a Bi adatom on Al(110) was studied in DFT-PBEsol (remark: the same calculation in r2SCAN+rVV10 missed its lab check on barriers), where its E_a for hopping along the fast-diffusion direction equals 0.622 eV, its ΔE_hop, second easiest direction equals 0.781 eV and its exchange diffusion barrier with a surface atom equals 0.676 eV.
a single carbon adatom on a bare RuAl(110) surface was studied in RPBE (remark: the same calculation in r2SCAN+rVV10 missed its lab check on barriers), where its E_a for hopping along the fast-diffusion direction equals 1.615 eV.
Within HSE06//r2SCAN+rVV10, a single Cl adatom on the bare wurtzite ZnO(101̄0) surface (remark: the same calculation in r2SCAN+rVV10 missed its lab check on barriers; the program warned about an electronic state) is found to have an E_a for hopping along the fast-diffusion direction of 0.258 eV and a ΔE_hop, second easiest direction of 0.349 eV.
Within DFT-PBEsol, an isolated Mo adatom on graphene under 3% biaxial tensile strain (remark: the same calculation in r2SCAN+rVV10 missed its lab check on barriers; assumes that the spin changes freely along the path; functionals disagree on its spin) is found to have an E_a for hopping along the fast-diffusion direction of 0.637 eV.
Within DFT-PBEsol, one adsorbed Au atom on a (100)-oriented Cu substrate compressed by 3% along both in-plane directions (remark: not checked against measurements) is found to have an E_a for hopping along the fast-diffusion direction of 0.553 eV and an exchange diffusion barrier with a surface atom of 1.123 eV.
a single Ti adatom on W(211) was studied in DFT-PBEsol (remark: the same calculation in r2SCAN+rVV10 missed its lab check on barriers), where its E_a for hopping along the fast-diffusion direction equals 0.545 eV, its ΔE_hop, second easiest direction equals 2.558 eV and its exchange diffusion barrier with a surface atom equals 2.108 eV.
Within rev-vdW-DF2, one Na atom adsorbed on a monolayer of h-BN (remark: the same calculation in r2SCAN+rVV10 missed its lab check on barriers; a barrier under about 0.01 eV isn't resolved) is found to have an E_a for hopping along the fast-diffusion direction of 0.002 eV.
Within r2SCAN+rVV10, a Sb adatom on Mg(0001) (remark: this method missed its lab check on barriers) is found to have an E_a for hopping along the fast-diffusion direction of 0.116 eV.
a S adatom on Pt(100) was studied in r2SCAN+rVV10 (remark: this method missed its lab check on barriers), where its E_a for hopping along the fast-diffusion direction equals 0.933 eV.
a Sn adatom on Fe(100) was studied in r2SCAN+rVV10 (remark: this method missed its lab check on barriers), where its E_a for hopping along the fast-diffusion direction equals 0.962 eV and its exchange diffusion barrier with a surface atom equals 1.084 eV.
Within r2SCAN+rVV10, a single gold adatom on a bare ZrN(100) surface (remark: this method missed its lab check on barriers; the program warned about an electronic state) is found to have an E_a for hopping along the fast-diffusion direction of 0.076 eV.
Within DFT-PBEsol, an isolated Co adatom on Mo(110) with 25% Ga in the top layer (remark: not checked against measurements; the added element's arrangement is assumed) is found to have an E_a for hopping along the fast-diffusion direction of 0.812 eV and an exchange diffusion barrier with a surface atom of 0.650 eV.